BF3(a) → BF2(a) + F(a) on the Rh(100) facet | harmonic transition-state theory on r2SCAN+rVV10//rev-vdW-DF2 (remark: the same calculation in rev-vdW-DF2 missed its lab check on barriers) | base-10 logarithm of the forward reaction rate constant in s⁻¹ at 200 °C 5.7 | base-10 logarithm of the forward reaction rate constant in s⁻¹ at 300 °C 6.7 | base-10 logarithm of the forward reaction rate constant in s⁻¹ at 400 °C 7.4 | log10 of the reverse rate constant in s⁻¹ at 300 °C, per site at unit coverages 10.2 | base-10 logarithm of the reactive sticking coefficient at 300 °C -5.2
loss of one H atom from adsorbed CH3CH(CH3)OH to the Ru(0001) surface, leaving CH3CH(CH2)OH* and H*, at a C2H5 precoverage of 4.9 per nm², 1.02 nm² of surface per periodic cell | harmonic transition-state theory on optB88-vdW//rev-vdW-DF2 (remark: the same calculation in rev-vdW-DF2 missed its lab check on clean surfaces' barriers; the layer has a lower arrangement that the search missed; the search may have missed a lower arrangement of the layer; may be too fast, as any rise to the separated fragments isn't counted) | base-10 logarithm of the forward reaction rate constant in s⁻¹ at 200 °C 3.2 | base-10 logarithm of the forward reaction rate constant in s⁻¹ at 300 °C 4.8 | base-10 logarithm of the forward reaction rate constant in s⁻¹ at 400 °C 5.9